Simulation summary

LaIn2BiTe2S2 [P2/m] | DFT (PBEsol) | bulk modulus 34 GPa
Mg3Pt2Au [P4/mmm] | PET-OMAD-S (machine-learned potential) | bulk modulus 111 GPa
calcium magnesium selenide Ca<sub>2</sub>MgSe<sub>3</sub> [Cc, #9] | MACE-MPA-0 (machine-learned potential) | bulk modulus 35 GPa
tin platinum sulfide SnPtS<sub>4</sub> [Imma, #74] | PET-MAD-S 1.6 (machine-learned potential) | bulk modulus 47 GPa
YMn2O6 [P-31m] | DFT (PBEsol) | bulk modulus 174 GPa
AuSiP<sub>2</sub> [P-4m2, #115] | DFT-LDA | bulk modulus 108 GPa
ScAlO3 [R3c] | DFT (PBEsol) | bulk modulus 190 GPa [expt.: ScAlO3 (orthorhombic perovskite, Pnma): bulk modulus = 232 GPa (298 K)]
Zn<sub>5</sub>Cd<sub>2</sub>S<sub>4</sub>Se<sub>3</sub> [R3m, #160] | PET-OMAD-S (machine-learned potential) | bulk modulus 64 GPa
Au-In-Sn compound Au<sub>4</sub>InSn<sub>3</sub> [Pmm2, #25] | DFT (PBEsol) | bulk modulus 91 GPa
niobium ruthenium boride NbRu<sub>3</sub>B [Pm-3m, #221] | HISS+SOC | bulk modulus 318 GPa
Hf-Zn compound HfZn<sub>3</sub> [Pm-3m, #221] | MACE-MPA-0 (machine-learned potential) | bulk modulus 128 GPa
Lu<sub>2</sub>CN<sub>2</sub>O<sub>2</sub> [P6<sub>3</sub>/mmc, #194] | DFT (PBEsol) | bulk modulus 139 GPa
Sn5S2Te3 [Cm] | PET-OMat-S (machine-learned potential) | bulk modulus 31 GPa
RhPt2Ga2 [P-3m1] | DFT-LDA | bulk modulus 195 GPa
In<sub>4</sub>P<sub>3</sub>Sb [Pmm2, #25] | DFT (PBEsol) | bulk modulus 59 GPa
Ni8Ga [I4/mmm] | PET-OMat-S (machine-learned potential) | bulk modulus 195 GPa